We ran LDA on monoclinic B2 N1 P1 (No. 8) and found that its calculated band gap is 1.96 eV.
We ran PBE on the (010) surface of marcasite iron ditelluride (No. 58) (d_slab = 15.6 Å) (remark: doubtful) and found that its surface energy is 0.83 J/m².
We ran PBEsol on the (110) surface of cubic Al1 Pd1 Sc1 Zn1 (No. 216) (d_slab = 9.0 Å) (remark: doubtful: it includes the strain energy of another functional's geometry) and found that its surface energy is 1.44 J/m².
When an atomically thin sheet of monoclinic Bi1 Sb1 Te3 (No. 10) (1 layer thick) is calculated with HSE06@PBE, the calculated band gap is 1.21 eV.
We ran PBE+D3(BJ) on a film, in (11-20) orientation, of lithium indium disulfide (film thickness ~8 Å, plane indexed on the ordered lattice, Te replacing the outermost S atoms) and found that its ionization potential is 5.80 eV.
When Si replacing Al in cubic Al3 Co1 (No. 221) (sublattice concentration 1/24) is calculated with revPBE (remark: doubtful: it includes the strain energy of another functional's geometry), the substitution energy is 0.56 eV.
When an atomically thin sheet of monoclinic ordered W0.25Mo0.75O3 (No. 8) (1 layer thick) is calculated with LDA, the hole mass (harmonic mean over directions) is 1.165 m_e.
We ran PBE on the (110) surface of TiWRu2 (P4/mmm) (10.4 Å film) and found that its surface energy is 2.42 J/m².
When 1H-CaAlSi (No. 187) is calculated with PBE, the volume is 22.5 Å³ per atom.
When the (110) surface of Si (Ia-3) (4.7 Å film, hydrogen-capped) is calculated with PBE, the surface energy relative to the bulk and H2 molecules is 0.066 J/m².
When the (100) surface of Hf2GeSi3 (C2) (8.8 Å film) is calculated with PBE (remark: doubtful: it includes the strain energy of another functional's geometry), the surface energy is 1.66 J/m².
We ran PBE on SnSiGe2 (Pm) and found that its density of states within about 0.4 eV of the Fermi level is 0.075 states/eV per atom.